{"formula": "Bi5PtSr8", "sg": "No. 82", "case": "neutral antisite bismuth on the strontium sublattice (Bi(Sr)) (3-fold site), 28-site supercell", "xc": "GGA-PBEsol", "DOS near E_F (about ±0.4 eV) [states/eV per atom]": 0.473}
{"formula": "GaSc4Te2Se", "sg": "No. 10", "case": "neutral tellurium self-interstitial (Te(i)), 32-site supercell", "xc": "MS-PBEl", "remark": "doubtful: a label or description may not fit the structure that was computed", "DOS near E_F (about ±0.4 eV) [states/eV per atom]": 0.449}
{"formula": "Al6CuNiPt2", "sg": "No. 156", "xc": "HSE", "DOS near E_F (about ±0.4 eV) [states/eV per atom]": 0.171}
{"formula": "Mo2NbTaC2", "sg": "No. 156", "case": "substitutional scandium on the tantalum site (Sc(Ta)), 1 out of 4", "xc": "TM", "DOS near E_F (about ±0.4 eV) [states/eV per atom]": 0.391}
{"formula": "L12 CrPt3", "sg": "Pm-3m", "case": "Au substituting for Pt, 1 in 24", "xc": "r²SCAN", "DOS near E_F (about ±0.4 eV) [states/eV per atom]": 1.087, "spin polarization ratio near the Fermi energy [%]": 49.95, "total spin moment m_s of the cell [Bohr magnetons]": 23.7, "largest single-site spin moment (m_max) [Bohr magnetons]": 3.200}
{"formula": "RhPO5", "sg": "C2/c", "case": "neutral O vacancy (site 2 of 3), 28-atom cell", "xc": "vdW-DF-cx", "DOS near E_F (about ±0.4 eV) [states/eV per atom]": 0.397, "total spin moment m_s of the cell [Bohr magnetons]": 0.004, "largest single-site spin moment (m_max) [Bohr magnetons]": 0.002}
{"formula": "MnIn3Mg2S8", "sg": "No. 166", "case": "neutral sulfur self-interstitial (S(i)), 28-site supercell", "xc": "r²SCAN", "DOS near E_F (about ±0.4 eV) [states/eV per atom]": 0.107, "spin polarization ratio near the Fermi energy [%]": 89.24, "total spin moment m_s of the cell [Bohr magnetons]": 8, "largest single-site spin moment (m_max) [Bohr magnetons]": 3.864}
{"formula": "Ti5Ru8Al3", "sg": "P2/m", "case": "neutral Ru vacancy (next to 6 Ru and 8 Ti), 32-atom cell", "xc": "HSE", "DOS near E_F (about ±0.4 eV) [states/eV per atom]": 0.340}
{"formula": "SnLaMg", "sg": "No. 129", "case": "neutral missing lanthanum atom (v(La)), 24-site supercell", "xc": "mBEEF", "DOS near E_F (about ±0.4 eV) [states/eV per atom]": 0.610}
{"formula": "Nb4BaO6", "sg": "No. 65", "case": "substitutional antimony on the niobium site (Sb(Nb)) (5-fold site), 1 out of 12", "xc": "AM05", "DOS near E_F (about ±0.4 eV) [states/eV per atom]": 0.271}
{"formula": "Hf3C2N", "sg": "No. 164", "case": "neutral antisite nitrogen on the carbon sublattice (N(C)), 54-site supercell", "xc": "r2SCAN+SOC", "DOS near E_F (about ±0.4 eV) [states/eV per atom]": 0.159}
{"formula": "Bi2Pd4Ba", "sg": "No. 136", "case": "neutral antisite palladium on the barium sublattice (Pd(Ba)), 28-site supercell", "xc": "r2SCAN+SOC", "DOS near E_F (about ±0.4 eV) [states/eV per atom]": 0.558}